DFT results

When a thin film exposing the (111) face of EuPd3 (≈7 Å thick, Eu → Sc substitution at the outermost Eu sites) is calculated with HSE03, the theoretical bandgap is 0.00 eV. When HfRhAs(10-10) surface in No. 189 (5.7 Å slab) is calculated with r2SCAN, the theoretical bandgap is 0.00 eV. We ran r2SCAN on ZrRuPdGa in No. 119 and found that its theoretical bandgap is 0.00 eV. We ran HSE06 on La3P2(11-20) surface in No. 166 (4.1 Å slab) and found that its theoretical bandgap is 0.00 eV.